First-principles data

Calculations on LAU-type AlPO4 (380 K, 3 bar) (5% Cl2/N2 feed gas) with VASP (PBE-TS) yield a separation selectivity of 183.

Calculations on AFI-type SiO2 at 355 K and 1 bar (10% SF6 in N2) with VASP (PBE-D3) yield a separation selectivity of 251.